Relaxed structures from a DFT study of interstitial H at the (110) twin boundary in monoclinic HfO2

They can include metastable forms and reference structures, such as a clean host or a free molecule. Learned potentials proposed many of the starting structures, and made any amorphous part.

A periodic cell (108 Hf and 216 O atoms), relaxed in r2SCAN:
324
Lattice="9.7484 7.2311 0 -6.1364 7.2311 0 0 0 32.7046" pbc="T T T"
Hf 1.812 3.028 0.041
Hf 0.971 10.259 0.041
Hf 6.266 10.259 0.041
O -1.842 4.437 0.11
O 3.453 4.436 0.11
O -2.259 8.049 0.129
O 3.036 8.049 0.129
O 8.331 8.049 0.129
O 2.612 11.668 0.11
Hf -3.901 6.643 0.201
Hf 1.394 6.643 0.201
Hf 6.689 6.643 0.201
O 1.19 1.096 0.476
O 0.348 8.327 0.476
O 5.643 8.327 0.475
O -0.099 6.205 1.837
O 5.195 6.205 1.837
O 4.354 13.436 1.837
Hf -0.413 0.739 1.945
O -2.759 6.267 1.861
O 2.536 6.267 1.861
O 7.831 6.267 1.861
Hf -1.255 7.97 1.945
Hf 4.04 7.97 1.945
O 2.336 3.183 2.001
O 1.495 10.415 2.001
O 6.79 10.415 2.001
O -0.279 2.814 2.2
Hf -1.368 4.538 2.166
Hf 3.927 4.538 2.165
O -1.121 10.045 2.2
O 4.174 10.045 2.2
Hf 3.086 11.769 2.165
O 1.19 0.995 3.354
O 0.349 8.226 3.354
O 5.644 8.226 3.354
Hf -3.966 6.475 3.574
Hf 1.329 6.475 3.574
Hf 6.624 6.475 3.574
Hf 1.298 3.006 3.736
Hf 0.457 10.237 3.736
Hf 5.751 10.237 3.736
O -2.267 7.772 3.777
O 3.028 7.771 3.777
O 8.323 7.771 3.777
O 0.084 4.738 3.924
O 5.379 4.738 3.924
O 4.538 11.969 3.924
O -2.546 4.722 3.962
O 2.749 4.722 3.962
O 1.907 11.953 3.962
O -0.085 2.543 5.42
O 2.564 2.591 5.386
O -0.926 9.774 5.42
O 1.723 9.822 5.386
O 4.369 9.774 5.42
O 7.018 9.822 5.386
Hf -1.29 4.308 5.636
Hf 4.005 4.308 5.636
O -3.876 6.837 5.575
O 1.418 6.837 5.575
O 6.713 6.837 5.575
Hf 3.164 11.539 5.636
Hf -2.184 8.099 5.801
Hf 3.111 8.099 5.801
Hf 8.406 8.099 5.801
O -1.236 6.319 6.065
O 4.059 6.319 6.065
O 3.218 13.55 6.065
O 0.428 4.556 6.883
O 5.723 4.556 6.883
O 4.882 11.787 6.883
Hf 1.358 2.769 7.155
Hf 0.516 10 7.155
Hf 5.811 10 7.155
O -2.217 4.004 7.426
O 3.078 4.004 7.426
Hf -4.834 6.562 7.35
Hf 0.461 6.562 7.35
Hf 5.756 6.562 7.35
O 2.237 11.235 7.426
O 0.088 1.097 7.55
O -0.753 8.328 7.55
O 4.542 8.328 7.55
O -3.401 8.283 7.593
O 1.894 8.283 7.593
O 7.189 8.283 7.593
O -3.563 6.125 9.001
O -0.916 6.08 9.044
O 1.732 6.125 9.001
O 4.378 6.08 9.044
O 7.026 6.125 9.001
O 3.537 13.311 9.044
O 1.389 3.174 9.167
Hf -2.131 7.847 9.244
Hf 3.164 7.847 9.244
Hf 8.459 7.847 9.244
O 0.547 10.405 9.167
O 5.842 10.405 9.167
Hf -2.186 4.409 9.438
Hf 3.109 4.409 9.438
Hf 2.268 11.64 9.438
O -1.257 2.621 9.711
O -2.098 9.853 9.711
O 3.197 9.853 9.711
O 0.408 0.859 10.527
O -0.433 8.09 10.527
O 4.862 8.09 10.527
Hf -4.78 6.31 10.793
Hf 0.515 6.31 10.793
Hf 5.81 6.31 10.793
Hf 0.462 2.869 10.957
O -3.088 7.571 11.018
O 2.207 7.571 11.018
O 7.502 7.571 11.018
Hf -0.38 10.1 10.957
Hf 4.915 10.101 10.957
O -3.392 4.587 11.207
O -0.743 4.635 11.174
O 1.902 4.587 11.207
O 4.551 4.635 11.174
O 1.061 11.818 11.207
O 3.71 11.866 11.174
O 1.718 2.455 12.631
O 0.876 9.686 12.631
O 6.171 9.686 12.631
O -0.913 2.439 12.669
O -1.754 9.67 12.669
O 3.541 9.67 12.669
O -4.699 6.638 12.817
O 0.596 6.638 12.817
O 5.891 6.638 12.817
Hf -2.126 4.172 12.858
Hf 3.169 4.172 12.858
Hf 2.327 11.403 12.858
Hf -3 7.934 13.02
Hf 2.295 7.934 13.02
Hf 7.59 7.934 13.02
O -2.02 6.183 13.24
O 3.275 6.183 13.24
O 2.433 13.414 13.24
Hf 0.538 2.64 14.427
O -0.548 4.364 14.389
O 4.747 4.364 14.389
Hf -0.304 9.871 14.427
Hf 4.991 9.871 14.427
O 3.905 11.595 14.39
O -3.164 3.993 14.592
O 2.131 3.993 14.592
Hf -0.416 6.439 14.648
Hf 4.879 6.439 14.648
O 1.289 11.224 14.592
Hf 4.037 13.67 14.648
O -4.207 8.142 14.734
O 1.088 8.142 14.734
O 6.383 8.142 14.734
O -0.73 0.972 14.757
O -1.571 8.204 14.757
O 3.724 8.204 14.757
O -2.019 6.081 16.118
O 3.276 6.08 16.119
O 2.435 13.312 16.119
Hf -3.065 7.765 16.394
Hf 2.23 7.764 16.394
Hf 7.524 7.764 16.394
O 1.006 2.744 16.482
O -4.706 6.356 16.463
O 0.589 6.355 16.463
O 5.884 6.356 16.463
O 0.164 9.975 16.482
O 5.459 9.975 16.482
Hf -2.648 4.15 16.553
Hf 2.647 4.15 16.553
Hf 1.806 11.381 16.553
O -1.601 2.466 16.828
O -2.442 9.698 16.828
O 2.852 9.697 16.828
O -3.79 4.526 18.214
O 1.505 4.526 18.214
O -1.154 4.588 18.189
O 4.141 4.588 18.189
O 0.664 11.757 18.213
O 3.3 11.819 18.19
Hf 0.001 2.823 18.297
Hf -0.84 10.054 18.297
Hf 4.455 10.054 18.297
O -3.591 7.611 18.353
O 1.704 7.611 18.353
O 6.998 7.611 18.354
Hf -5.181 6.255 18.517
Hf 0.114 6.255 18.517
Hf 5.409 6.255 18.517
O -0.134 0.747 18.55
O -0.975 7.979 18.551
O 4.319 7.978 18.551
O -1.603 2.567 19.706
O -2.445 9.798 19.706
O 2.85 9.797 19.706
Hf -2.583 4.318 19.927
Hf 2.712 4.318 19.926
Hf 1.87 11.549 19.927
O 1.013 3.021 20.129
Hf -2.552 7.787 20.087
Hf 2.743 7.787 20.088
Hf 8.038 7.787 20.087
O 0.172 10.252 20.129
O 5.467 10.252 20.129
O -4.002 6.071 20.314
O -1.337 6.055 20.275
O 1.293 6.071 20.314
O 3.958 6.055 20.276
O 6.588 6.071 20.314
O 3.116 13.286 20.276
O -3.818 8.202 21.738
O 1.477 8.202 21.738
O 6.772 8.202 21.738
O -0.328 1.019 21.772
O -1.169 8.25 21.772
O 4.126 8.25 21.772
O -2.672 3.956 21.927
O 2.623 3.956 21.927
O 1.782 11.187 21.927
Hf -5.259 6.485 21.988
Hf 0.036 6.485 21.988
Hf 5.331 6.485 21.988
Hf 0.931 2.694 22.153
Hf 0.089 9.925 22.152
Hf 5.384 9.925 22.152
O -0.017 4.474 22.417
O 5.277 4.474 22.418
O 4.436 11.705 22.417
O -1.682 6.236 23.234
O 3.612 6.237 23.234
O 2.771 13.468 23.234
Hf -2.611 8.024 23.507
Hf 2.684 8.024 23.507
Hf 7.979 8.024 23.507
Hf -1.715 4.231 23.702
Hf 3.58 4.231 23.702
Hf 2.739 11.462 23.702
O -4.332 6.789 23.779
O 0.963 6.79 23.779
O 6.258 6.789 23.779
O -0.5 2.464 23.902
O 2.148 2.509 23.945
O -1.342 9.695 23.902
O 1.306 9.741 23.945
O 3.953 9.696 23.902
O 6.601 9.741 23.945
O -2.985 4.667 25.352
O -0.337 4.713 25.396
O 2.309 4.667 25.352
O 4.958 4.713 25.396
O 1.468 11.898 25.352
O 4.116 11.944 25.396
O -2.642 7.618 25.519
O 2.653 7.618 25.519
O 7.948 7.618 25.519
Hf 0.878 2.946 25.596
Hf 0.036 10.177 25.596
Hf 5.331 10.177 25.596
Hf -4.362 6.383 25.79
Hf 0.933 6.383 25.791
Hf 6.227 6.383 25.791
O 0.845 0.94 26.063
O 0.004 8.171 26.063
O 5.299 8.171 26.063
O -0.82 2.703 26.88
O -1.661 9.934 26.88
O 3.634 9.934 26.879
Hf -1.768 4.483 27.145
Hf 3.527 4.483 27.145
Hf 2.686 11.714 27.145
Hf -1.715 7.923 27.309
Hf 3.58 7.923 27.309
Hf 8.875 7.923 27.309
O 1.835 3.221 27.37
O 0.993 10.453 27.37
O 6.288 10.453 27.37
O -0.51 6.158 27.526
O 4.785 6.158 27.526
O 3.944 13.389 27.526
O -3.156 6.205 27.559
O 2.139 6.205 27.559
O 7.434 6.206 27.559
O 0.501 1.123 29.021
O -2.971 8.338 28.983
O 2.324 8.338 28.983
O 7.619 8.338 28.983
O -0.34 8.354 29.021
O 4.954 8.354 29.021
O -1.849 4.154 29.168
O 3.446 4.154 29.168
Hf -4.422 6.621 29.21
Hf 0.873 6.62 29.21
Hf 6.168 6.621 29.21
O 2.605 11.385 29.168
Hf 1.747 2.858 29.372
Hf 0.905 10.089 29.372
Hf 6.2 10.089 29.372
O 0.768 4.61 29.592
O 6.063 4.61 29.592
O 5.221 11.841 29.592
O -0.704 6.428 30.741
O 4.591 6.428 30.741
O 3.749 13.66 30.741
Hf -1.791 8.153 30.779
Hf 3.504 8.153 30.779
Hf 8.799 8.153 30.779
O -3.383 6.8 30.944
O 1.912 6.8 30.944
O 7.207 6.8 30.944
Hf -0.837 4.354 31.001
Hf 4.458 4.354 31.001
Hf 3.617 11.585 31.001
O 0.319 2.589 31.109
O 2.954 2.651 31.085
O -0.523 9.82 31.109
O 4.772 9.82 31.109
O 2.112 9.882 31.085
O 7.407 9.882 31.085
O 0.765 4.712 32.47
O 6.06 4.712 32.47
O 5.219 11.943 32.47
